First-principles data

3-atom Cu cluster on bare bixbyite In2O3(111), most stable isomer not lying flat on the surface by r2SCAN+rVV10 -> smallest Cu-Cu separation within the cluster 2.28 Å, shortest bond length to surface O 1.84 Å, cluster net charge from Bader analysis 0.62 e, sum of the Hirshfeld spin moments of the cluster atoms 0.0 μB, binding energy of the cluster to the surface, relative to the free cluster in the same frozen geometry (positive if bound) 4.66 eV